Simulation summary

formula & space group & case & theory & remark & result \\
\hline
3R-MoS2 & R3m & freestanding sheet, 4 ML & PBE+D3(BJ) & - & mean distance to the nearest neighbour 2.400 Å; height between the outermost atoms 21.16 Å; mean spacing of the layers 6.010 Å \\
In4GaSb5 & I-4m2 & (100) surface, 7.0 Å film & r2SCAN+D3(BJ)-ATM & doubtful: it includes the strain energy of another functional's geometry & surface energy 0.6 J/m² \\